{"formula": "Pd on Ru's site in amorphous Ru70Ta30", "case": "mean over sites", "xc": "PBEsol on r2SCAN geometries", "remark": "not checked against measurements; a learned potential made the glass; sites were chosen for an easy hop of the host's atom", "energy gained on bringing a Ru vacancy from far away to a neighbouring site [eV]": 0.16, "E_m (hop into adjacent Ru vacancy) [eV]": 0.24}
{"formula": "P on Ru's site in amorphous Ru70Ta30", "case": "mean over sites", "xc": "PBEsol on r2SCAN geometries", "remark": "not checked against measurements; a learned potential made the glass; sites were chosen for an easy hop of the host's atom", "energy gained on bringing a Ru vacancy from far away to a neighbouring site [eV]": 0.22, "E_m (hop into adjacent Ru vacancy) [eV]": 0.36}